crystal	symmetry	system	theory	result	measured
ZrMoN2	P-3m1	-	DFT (LDA)	lowest optical phonon frequency at Γ (imaginary shown as negative) 184.8 cm^-1	-
ordered W0.5Mo0.5SSe	Cm	+1.6% uniaxial strain along [010]	GFN1-xTB (tight binding)	strain energy E_s 2.197 meV atom⁻¹; longitudinal stress in uniaxial tension (+) or compression (−) 2.389 GPa	-
Pb3ZrTi2O9	Pmm2	-0.75% uniaxial strain along [100]	DFT (LDA)	calculated minimum direct energy gap 2.179 eV	-
ordered W0.5Mo0.5Se2	P-6m2	-	rev-vdW-DF2	c33 50.03 GPa; c44 16.97 GPa; ν (Hill average) 0.207	-
GaSb	F-43m	on the lattice of InSb	r²SCAN+D3(BJ)	calculated VBM–CBM gap 0.0 eV	unstrained GaSb (phase not stated): band gap 0.67 eV (near room temperature)
ordered Mo0.75W0.25S2	Imm2	+1.5% uniaxial strain along [100]	DFT (r2SCAN)	calculated minimum direct energy gap 1.608 eV	-
Pd2Ni3	I4/mmm	-	DFT-PBE	cell volume per atom 13 A^3/atom	-
ordered Mg0.25Cd0.25Zn0.5O	P3m1	at 4 GPa	DFT-PBEsol	calculated minimum direct energy gap 0.563 eV	-